Calculated properties

With SG4, we obtain for MgHgTe2 (C2/m) a shear modulus (Hill average) of 11.86 GPa, a Young's modulus (Hill average) of 30.52 GPa, a Poisson's ratio (Hill average) of 0.287, a longitudinal speed of sound in a polycrystal of 2.355 km/s, a transverse speed of sound in a polycrystal of 1.287 km/s and an elastic Debye temperature of 141.0 K.
Calculations on As1 La1 N1 Ru1 (P4/nmm, #129) with PET-OMat-S (machine-learned potential) yield a shear modulus (Hill average) of 64.08 GPa, a Young's modulus (Hill average) of 166.6 GPa, an elastic constant C11 of 189.1 GPa, an elastic constant C12 of 89.19 GPa, an elastic constant C13 of 115.7 GPa and an elastic constant C33 of 256.8 GPa.
Calculations on BaSrPt (I4mm) with PET-MAD-S 1.6 (machine-learned potential) yield a shear modulus (Hill average) of 13.26 GPa, a Young's modulus (Hill average) of 34.06 GPa, an elastic constant C11 of 72.61 GPa, an elastic constant C12 of 15.19 GPa, an elastic constant C13 of 6.49 GPa and an elastic constant C33 of 44.30 GPa.
Calculations on Cd5 S4 Te2 Zn1 (P1, #1) with MACE-MPA-0 (machine-learned potential) yield a shear modulus (Hill average) of 15.56 GPa, a Young's modulus (Hill average) of 41.88 GPa, a highest zone-centre vibration of the computed cell of 260.3 cm⁻¹, an energy of mixing from Zn3S2Te and Cd3S2Te in the Imm2 structure of 6.233 meV/atom, a Poisson's ratio (Hill average) of 0.346 and a longitudinal speed of sound in a polycrystal of 3.640 km/s.
With MACE-MPA-0 (machine-learned potential), we obtain for La2HfZrO7 (Cm) a shear modulus (Hill average) of 24.00 GPa, a Young's modulus (Hill average) of 66.28 GPa, a highest zone-centre vibration of the computed cell of 704.0 cm⁻¹, an energy of mixing from La2Zr2O7 and La2Hf2O7 in the C2/m structure of -0.878 meV/atom, a Poisson's ratio (Hill average) of 0.381 and a longitudinal speed of sound in a polycrystal of 4.817 km/s.
Calculations on Si3 Y4 Zn1 (P4/mmm, #123) with PET-OMat-S (machine-learned potential) yield a shear modulus (Hill average) of 18.93 GPa, a Young's modulus (Hill average) of 52.05 GPa, an elastic constant C11 of 93.36 GPa, an elastic constant C12 of 45.62 GPa, an elastic constant C13 of 62.85 GPa and an elastic constant C33 of 100.5 GPa.
With SevenNet-l3i5 (machine-learned potential), we obtain for Au1 Ca2 Cu1 (Fm-3m, #225) a shear modulus (Hill average) of 19.46 GPa, a Young's modulus (Hill average) of 51.07 GPa, an elastic constant C11 of 67.74 GPa, an elastic constant C12 of 34.13 GPa, an elastic constant C44 of 21.46 GPa and a Poisson's ratio (Hill average) of 0.312.
With PET-OMat-S (machine-learned potential), we obtain for TiMoGeSi3 (C2) a shear modulus (Hill average) of 116.5 GPa, a Young's modulus (Hill average) of 282.7 GPa, a Poisson's ratio (Hill average) of 0.213, a longitudinal speed of sound in a polycrystal of 7.407 km/s, a transverse speed of sound in a polycrystal of 4.472 km/s and an elastic Debye temperature of 606.7 K.